Computed values

With r2SCAN on HSE06 geometries, we obtain for substitutional Na in cubic diamond (C) (charge -2, spin 1/2, about C3v symmetry, nucleus: C with 4 C at 1.54 to 1.56 Å, 3.83 Å from the atom with the most spin, mean of 3 alike) (remark: in a test radical the isotropic part was over 25% off the all-electron value) an isotropic ¹³C hyperfine coupling a of 7.61 MHz and an axial ¹³C hyperfine coupling b (A∥ = a + 2b) of 0.58 MHz. With HSE06, we obtain for Rh on Si's site in 4H-SiC in P63mc (4H polytype, charge -2, spin 3/2, on the hexagonal site of Si, about C3v symmetry, nucleus: C with 4 Si at 1.86 to 1.91 Å, 4.77 Å from the atom with the most spin, mean of 9 alike) an isotropic ¹³C hyperfine coupling a of 5.86 MHz, an axial ¹³C hyperfine coupling b (A∥ = a + 2b) of 0.72 MHz, a net spin on the atom (in its Voronoi cell) of 0.019 electrons, a net s spin on the atom (in its PAW sphere) of 0.003 electrons and a net p spin on the atom (in its PAW sphere) of 0.010 electrons.